Compound	Case	Method	Remark	Energy change on desorption of the etch product [eV]
(010) YF₃ surface	reaction Y(NMe2)* + 2 F* → Y vacancy + YF2(NMe2)(g) at a top Y atom (originally bonded to 8 F), surface unit cell of 1.66 nm²	HSE06-D3(BJ)//r2SCAN+rVV10	not checked against measurements	5.94
α-AlF3(01-12) with one added AlF3 unit	reaction Al(SCH3)3* → Al(SCH3)3(g) at the added Al atom (originally bonded to 5 F), 1.92 nm² cell	rev-vdW-DF2//r2SCAN+rVV10	not checked against measurements	3.23
(100) HfF₄ surface	reaction Hf(PMe3)2* + 4 F* → Hf vacancy + HfF4(PMe3)2(g) at a top Hf atom (originally bonded to 6 F), surface unit cell of 1.52 nm²	rev-vdW-DF2//r2SCAN+rVV10	not checked against measurements; a state may be metastable	2.87
fluorinated α-Al₂O₃(0001) with 10.2 F/nm²	reaction Al(PMe3)* + 3 F* → Al vacancy + AlF3(PMe3)(g) at a top Al atom (originally bonded to 3 F and 3 O), surface: rebuilt, cell area: 1.37 nm²	ωB97M-V//r2SCAN+rVV10	not checked against measurements; a state may be metastable; the starting site has a lower form; the surface has many rebuilt forms, and lower ones may exist	5.17
am-HfO₂ with 6.7 F per nm² of surface	reaction Hf(TMEDA)* + 4 F* → Hf vacancy + HfF4(TMEDA)(g) (TMEDA = tetramethylethylenediamine) at a top Hf atom (originally bonded to 5 F and 1 O), surface unit cell of 1.19 nm²	rev-vdW-DF2//r2SCAN+rVV10	not checked against measurements; a state may be metastable; one patch of a glass that a learned potential made; the surface is metastable, as it has a lower form	3.34
fluorinated β-Ga2O3(010), with 11.6 F per nm²	reaction Ga(CH3)3* → Ga vacancy + Ga(CH3)3(g) at a top Ga atom (originally bonded to 3 F and 2 O), 1.37 nm² cell	ωB97M-V//r2SCAN+rVV10	not checked against measurements; a state may be metastable; the surface is metastable, as it has a lower form	2.55
HfF₄(100) with an extra HfF₄ formula unit	reaction HfBr3* + F* → HfFBr3(g) at the added Hf atom (originally bonded to 6 F), surface unit cell of 1.52 nm²	rev-vdW-DF2//r2SCAN+rVV10	not checked against measurements	1.19
ZnF2(110)	reaction Zn(C2H5)* + F* → Zn vacancy + ZnF(C2H5)(g) at a top Zn atom (originally bonded to 5 F), 1.65 nm² cell	RPBE//r2SCAN+rVV10	not checked against measurements; a state may be metastable	0.08
(101̄4) CoCl₂ surface	reaction Co(CO)2* + 2 Cl* → Co vacancy + CoCl2(CO)2(g) at a top Co atom (originally bonded to 5 Cl), surface unit cell of 1.49 nm²	r2SCAN+rVV10	not checked against measurements; another spin state is close in energy	1.66
F-terminated m-HfO₂(1̄11) (18.3 F nm⁻²)	reaction Hf(Me2amd)2* + 2 F* → Hf vacancy + HfF2(Me2amd)2(g) (Me2amd = N,N'-dimethylacetamidinate) at a top Hf atom (originally bonded to already come out onto the surface, 6.3 Å from its site, and has 6 F), surface: rebuilt, cell area: 1.31 nm²	RPBE//r2SCAN+rVV10	not checked against measurements; includes a rearrangement of the surface; the surface has many rebuilt forms, and lower ones may exist; the surface is metastable, as it has a lower form	0.80
GaF3(01-12) at its fivefold site	reaction Ga(acac)3* → Ga vacancy + Ga(acac)3(g) at a top Ga atom (originally bonded to 5 F), 2.01 nm² cell	RPBE//r2SCAN+rVV10	not checked against measurements; a state may be metastable	-1.18
(101̄4) NiCl₂ surface	reaction Ni(acac)2* → Ni vacancy + Ni(acac)2(g) at a top Ni atom (originally bonded to 5 Cl), surface unit cell of 1.44 nm²	r2SCAN+rVV10	not checked against measurements; another spin state is close in energy	2.35
InF3(01-12)	reaction In(HCOO)3* → In vacancy + In(HCOO)3(g) at a top In atom (originally bonded to 6 F), 1.17 nm² cell	RPBE//r2SCAN+rVV10	not checked against measurements; a state may be metastable	1.79
(100) LiF surface	reaction Li* + F* → Li vacancy + LiF(g) at a top Li atom (originally bonded to 5 F), surface unit cell of 1.18 nm²	HSE06-D3(BJ)//r2SCAN+rVV10	not checked against measurements	4.22
β-ZrF₄(100) + 1 ZrF₄ unit	reaction Zr(CH3)* + 3 F* → ZrF3(CH3)(g) at the added Zr atom (originally bonded to 6 F), surface unit cell of 1.54 nm²	ωB97M-V//r2SCAN+rVV10	not checked against measurements	1.99
LaF3(0001)	reaction LaCl3* → La vacancy + LaCl3(g) at a top La atom (originally bonded to 9 F), 1.33 nm² cell	r2SCAN+rVV10	not checked against measurements	6.86
fluorine-passivated wurtzite ZnO(101̄0) with 11.9 fluorine atoms per nm²	reaction Zn(PEt3)2* + 2 F* → Zn vacancy + ZnF2(PEt3)2(g) at a top Zn atom (originally bonded to 4 F and 1 O), surface unit cell of 1.34 nm²	RPBE//r2SCAN+rVV10	not checked against measurements; a state may be metastable; crowded by its periodic images; the surface is metastable, as it has a lower form	0.16